Simulation summary

Crystal & Symmetry & Method & Direct absorption onset at α = 1 μm⁻¹ [eV] & Calculated absorption edge offset above E$_{g}$ [eV] & Direct absorption onset at α = 10 μm⁻¹ [eV] & Optical absorption coefficient for vertical transitions at a wavelength of 589 nm [per μm] & Limiting efficiency of a 0.5-micrometre-thick solar cell based on the direct absorption spectrum [%] \\
\hline
Cs$_{3}$SbBr$_{2}$F$_{6}$ & No. 12 & r2SCAN shifted to the HSE06 gap & 5.80 & 1.97 & 6.74 & 0.00 & 0.0 \\
Ba(BF$_{4}$)(PF$_{6}$) & No. 189 & r2SCAN shifted to the HSE06 gap & 10.90 & 0.88 & 11.55 & 0.00 & 0.0 \\
Ba$_{2}$ZnTeO$_{6}$ & No. 166 & r2SCAN shifted to the HSE06 gap & 4.54 & 0.69 & 4.97 & 0.00 & 0.0 \\
C$_{24}$H$_{26}$Br$_{2}$Si$_{2}$ & No. 2 & r2SCAN+rVV10 shifted to the HSE06 gap & 2.95 & 0.02 & 2.97 & 0.00 & 3.3 \\
IrBrCl$_{2}$ & No. 12 & r2SCAN+rVV10 shifted to the HSE06 gap & 3.20 & 0.24 & 3.37 & 0.00 & 2.6 \\
Ba$_{4}$Mn$_{3}$ZrO$_{12}$ & No. 166 & r2SCAN+U shifted to the HSE06 gap & 4.02 & 0.12 & 4.22 & 0.00 & 0.0 \\
C$_{7}$H$_{13}$N$_{5}$ & No. 2 & r2SCAN+rVV10 shifted to the HSE06 gap & 7.00 & 0.10 & 7.10 & 0.00 & 0.0 \\
Li6TeO6 & R-3 & r2SCAN shifted to the HSE06 gap & 5.57 & 0.53 & 6.00 & 0.00 & 0.0 \\
CsUO$_{3}$F & No. 11 & r2SCAN shifted to the HSE06 gap & 4.07 & 0.07 & 4.25 & 0.00 & 0.0 \\
C$_{10}$H$_{12}$MnN$_{2}$O$_{6}$ & No. 15 & r2SCAN+rVV10 shifted to the HSE06 gap & 5.08 & 0.08 & 6.73 & 0.00 & 0.0 \\
C$_{2}$H$_{8}$Br$_{2}$N$_{2}$Zn & No. 46 & r2SCAN+rVV10 shifted to the HSE06 gap & 5.71 & 0.16 & 6.13 & 0.00 & 0.0 \\
CoAt$_{2}$ & No. 122 & r2SCAN+rVV10 shifted to the HSE06 gap & 2.92 & 0.15 & 3.01 & 0.00 & 5.2 \\